DFT results

rSCAN run on B-Ta2O5 [C2/c], Au substituting for Ta, 1 in 12 (remark: doubtful: it includes the strain energy of another functional's geometry) finished: substitutional energy = 12.61 eV
optB88-vdW run on chalcopyrite copper aluminum selenide, S_Se defect, 1 in every 16 substituted (remark: doubtful: it includes the strain energy of another functional's geometry) finished: substitutional energy = -0.68 eV
hybrid DFT (HSE06) run on In4AsSb3 [P-1], P substituting for As, 1 in 4 finished: substitutional energy = 0.19 eV
rVV10 run on Ti2WMoSe8 [Imm2], Sb substituting for Se (site 3 of 4), 1 in 16 finished: substitutional energy = 1.77 eV
hybrid DFT (HSE06) run on SrO2 (strontium dioxide) [Cmcm, No. 63], La_Sr defect, 1 in every 12 substituted (remark: doubtful: it includes the strain energy of another functional's geometry) finished: substitutional energy = -1.82 eV
DFT (LDA) run on Mg3Rh2PdIn3 [P-62m, No. 189], Ag_Rh defect, 1 in every 6 substituted (remark: doubtful: it includes the strain energy of another functional's geometry) finished: substitutional energy = 0.66 eV
DFT-PBEsol run on PtPd3Al3Si [R3, No. 146], Ni_Pt defect, 1 in every 4 substituted finished: substitutional energy = 0.80 eV
vdW-DF-C09 run on Sc3Ir2Ga3 [P31m, No. 157], Hf_Sc defect, 1 in every 9 substituted (remark: doubtful: it includes the strain energy of another functional's geometry) finished: substitutional energy = 0.09 eV
r2SCAN+D3(BJ) run on HfSeTe [Cm, No. 8], I_Te defect (site 4 of 5), 1 in every 10 substituted finished: substitutional energy = -0.30 eV
SevenNet-0 (machine-learned potential) run on rock-salt stannous selenide [Fm-3m, No. 225], As_Sn defect, 1 in every 16 substituted finished: substitutional energy = 0.91 eV
OFR2 run on NbCo3Al2 [P4/mmm, No. 123], Cd_Al defect, 1 in every 8 substituted (remark: doubtful: it includes the strain energy of another functional's geometry) finished: substitutional energy = 2.82 eV
PET-MAD-S 1.6 (machine-learned potential) run on 2H-tantalum(IV) selenide [P63/mmc, No. 194], Au_Ta defect, 1 in every 8 substituted (remark: doubtful: it includes the strain energy of another functional's geometry) finished: substitutional energy = 3.48 eV
PBEsol+D3 run on HgZn2SeTe2 [P3m1, No. 156], As_Se defect (next to 4 Zn), 1 in every 6 substituted finished: substitutional energy = 1.47 eV
PET-OMat-S (machine-learned potential) run on Au6Zn8Sn [R-3, No. 148], Ga_Zn defect (6-fold site), 1 in every 16 substituted finished: substitutional energy = 0.11 eV
DFT (r2SCAN) run on InSbO3 [R3m, No. 160], Ge_Sb defect, 1 in every 7 substituted finished: substitutional energy = 1.18 eV
hybrid DFT (HSE06) run on Ta4AlGe [P4/mcc, No. 124], Nb_Ta defect, 1 in every 16 substituted finished: substitutional energy = -0.07 eV
r2SCAN+D3(BJ)-ATM run on Mo3Al2C [P4132], Na substituting for Mo, 1 in 12 finished: substitutional energy = 2.01 eV
r2SCAN+D3(BJ)-ATM+SOC run on MoSTe [P3m1, No. 156], P_S defect (site 1 of 3), 1 in every 12 substituted finished: substitutional energy = 1.37 eV
DFT (LDA) run on β-gallium monotelluride, In_Te defect, 1 in every 16 substituted (remark: doubtful: it includes the strain energy of another functional's geometry) finished: substitutional energy = 2.06 eV
DFT (r2SCAN) run on Cd2Hg3ZnS6 [P3m1, No. 156], Cl_S defect (site 5 of 6), 1 in every 24 substituted finished: substitutional energy = 0.16 eV
DFT (r2SCAN) run on GeS2 (germanium disulphide) [I-42d, No. 122], Re_Ge defect, 1 in every 10 substituted (remark: doubtful) finished: substitutional energy = 1.42 eV
r2SCAN+SOC run on Ti6MoFe [I4/mmm], Ta substituting for Mo, 1 in 4 (remark: doubtful: it includes the strain energy of another functional's geometry) finished: substitutional energy = 1.05 eV
hybrid DFT (HSE06) run on chalcopyrite ZnSnP2 [I-42d], Si substituting for Zn, 1 in 8 (remark: doubtful: it includes the strain energy of another functional's geometry) finished: substitutional energy = 2.45 eV
DFT-PBEsol run on Ba3SiO5 (tribarium silicate) [I4/mcm, No. 140], Sc_Ba defect (10-fold site), 1 in every 12 substituted finished: substitutional energy = 1.65 eV